First-principles data

Task: estimate the PBEsol result for a (101)-oriented YNi2Si surface in Pnma (no spin).
Answer: γ_surf 1.61 J m⁻²

Task: estimate the r2SCAN+rVV10 result for the (010) surface of Ag2HgSiSe3S in Cm.
Answer: γ_surf 0.47 J m⁻²

Task: estimate the r2SCAN+rVV10 result for a (110)-oriented Ga4GeSb2Se surface in I-42m.
Answer: γ_surf 0.69 J m⁻²

Task: estimate the r2SCAN result for the (105) surface of NbP in I41md.
Answer: γ_surf 2.34 J m⁻²

Q: What does r2SCAN+rVV10 give for a (010)-oriented ScMg5Ga2 surface in Immm?
A: The γ_surf is 0.79 J m⁻².

Q: What does r2SCAN+rVV10 give for the (112) surface of AgCu2SbSe4 in I-42m?
A: The γ_surf is 0.44 J m⁻².

Task: estimate the r2SCAN result for a (11-20)-oriented 1:2 ordered perovskite barium magnesium niobate surface.
Answer: γ_surf 1.18 J m⁻²

Task: estimate the r2SCAN result for a (010)-oriented Nb48GaSi15 surface in P1.
Answer: γ_surf 2.52 J m⁻²

Q: What does r2SCAN give for a (21-34)-oriented Pr3BiO6 surface in R-3?
A: The γ_surf is 0.88 J m⁻².

Q: What does r2SCAN give for a (10-10)-oriented Zr6Ti4Al3Sb3 surface in P-62m?
A: The γ_surf is 1.69 J m⁻².

Task: estimate the r2SCAN result for a (110)-oriented Hf3TiV8 surface in Cm.
Answer: γ_surf 2.04 J m⁻²

Q: What does r2SCAN give for a (101)-oriented RuRh4 surface in I4/m?
A: The γ_surf is 2.88 J m⁻².

Q: What does r2SCAN give for the (011) surface of La2MgIrO6 in P21/c?
A: The γ_surf is 1.53 J m⁻².

Q: What does r2SCAN give for the (10-14) surface of BaPb(BO3)2 in R-3?
A: The γ_surf is 0.61 J m⁻².

Task: estimate the r2SCAN+rVV10 result for a (100)-oriented rock-salt gallium(II) telluride surface.
Answer: γ_surf 0.39 J m⁻²

Task: estimate the r2SCAN+rVV10 result for a (001)-oriented KLiS surface in P4/nmm.
Answer: γ_surf 0.27 J m⁻²

Task: estimate the r2SCAN result for a (310)-oriented A15 V3Co surface (no spin).
Answer: γ_surf 3.29 J m⁻²

Task: estimate the r2SCAN result for a (0001)-oriented InAl3Te4 surface in P6_3mc.
Answer: γ_surf 0.03 J m⁻²

Task: estimate the r2SCAN result for a (110)-oriented Yb3AlO surface in Pm-3m.
Answer: γ_surf 1.03 J m⁻²

Task: estimate the r2SCAN result for the (11-22) surface of AlB2-type MnB2 in P6/mmm.
Answer: γ_surf 1.90 J m⁻²

Q: What does r2SCAN give for a (10-17)-oriented Li2Ta4O11 surface in R-3c?
A: The γ_surf is 1.16 J m⁻².

Q: What does r2SCAN give for a (10-17)-oriented CaHfSb2 surface in R-3m?
A: The γ_surf is 0.71 J m⁻².

Task: estimate the r2SCAN+rVV10 result for the (100) surface of GeI2Cl in C2/m.
Answer: γ_surf 0.11 J m⁻²

Q: What does r2SCAN give for a (100)-oriented LuPdGa surface in Pnma?
A: The γ_surf is 1.46 J m⁻².

Task: estimate the r2SCAN result for a (001)-oriented Ta3Al surface in Cmcm.
Answer: γ_surf 2.46 J m⁻²

Task: estimate the r2SCAN result for the (111) surface of Zr6PtSn in Pm-3.
Answer: γ_surf 1.64 J m⁻²

Task: estimate the r2SCAN+rVV10 result for the (101) surface of chalcopyrite CdGeAs2 in I-42d.
Answer: γ_surf 0.81 J m⁻²

Task: estimate the r2SCAN result for the (001) surface of Y6Al3O in Cmc21.
Answer: γ_surf 1.04 J m⁻²

Q: What does PBEsol give for a (100)-oriented pentaniobium trisilicide surface in I4/mcm?
A: The γ_surf is 2.81 J m⁻².

Task: estimate the r2SCAN result for the (111) surface of Mo3Al2C in P4132.
Answer: γ_surf 2.32 J m⁻²

Q: What does r2SCAN give for a (0001)-oriented AcHf2N3 surface in P-3m1?
A: The γ_surf is 1.26 J m⁻².

Task: estimate the r2SCAN result for a (11-21)-oriented TmAgPb surface in P-62m.
Answer: γ_surf 0.97 J m⁻²